zinc blende gallium monoarsenide in F-43m by AMSET without the carriers' screening of phonons (r2SCAN's bands fitted to HSE06's, with spin-orbit coupling) => Seebeck coefficient with 10¹⁹ electrons per cm³ at 600 K by AMSET -126 μV/K, rate at which polar phonons scatter electrons in the pure crystal at 600 K 11.3 per ps, share of polar phonons in the pure crystal's scattering of electrons at 600 K 88 %, conductivity with 10¹⁹ electrons per cm³ at 600 K by AMSET 964 S/cm
(211) tetragonal pentavanadium trisilicide surface by r²SCAN => surface energy 2.61 J/m²
Nb3B3C in Cmcm by GGA-PBEsol => resistivity at 300 K of a square wire 8 nm wide 34.0 μΩ cm
CaZrN2 in R-3m by r²SCAN => volume 13.3 Å³ per atom